Within HSE06, Zr on Al's site next to Zr on Al's site in α-Al2O3 (space group R-3c) (charge -1, spin 1/2, about Ci symmetry, nucleus: Zr with 6 O at 2.07 to 2.23 Å, part of the defect and with the most spin, mean of 2 alike) (remark: not checked against measurements; the sign means little, as η is near 1) is found to have a quadrupole interaction constant eQV_zz/h for zirconium-91 of 27.3 MHz and an asymmetry parameter of the electric-field-gradient (EFG) tensor of 0.95.

amorphous In-Ga-Zn-O (In:Ga:Zn = 5:1:3) (defect-free) was studied in LAK on r2SCAN geometries (remark: such values missed their lab check; a learned potential made the glass), where its ¹⁷O ⟨abs(C_Q)⟩ (mean over 6 quenched cells) equals 2.80 MHz, its ¹⁷O NMR quadrupolar coupling C_Q (mean absolute value, minimum over 6 melt-quench models) equals 2.62 MHz, its mean absolute C_Q(¹⁷O), max. of 6 quenched samples equals 2.91 MHz, its 1σ inter-sample scatter of the mean ¹⁷O NQCC magnitude, C_Q, over 6 quenched models equals 0.11 MHz, its mean magnitude of the ⁶⁷Zn nuclear quadrupole coupling constant C_Q, averaged over 6 quenched samples equals 21.0 MHz and its mean size of the quadrupole coupling C_Q of ⁶⁷Zn, lowest of 6 quenched samples equals 19.9 MHz.